Calculated properties

r²SCAN predicts that Cl solute at the Σ11 (332)/[1-10] symmetrical tilt grain boundary of bcc Mo (solute concentration at the boundary of 1 atom/0.93 nm²) (remark: this method missed its lab check) has an impurity segregation energy from substitutional solution in bulk molybdenum, energetically most favourable site (negative if bound) of -1.83 eV.

r²SCAN predicts that tantalum at the coincidence-lattice interface between the (110) face of Mo and the (001) face of TiN (substituting for Mo 3.2 Å from the interface plane, one solute atom per 0.84 nm², matched at 12:10 surface cells, rotated by 26.2°, TiN strained by -1.9% and -4.1%) (remark: not checked against measurements; an idealized interface, with no sites tried inside the TiN) has an energy of the segregated solute minus that of the solute on a substitutional site in bulk Mo of 0.09 eV.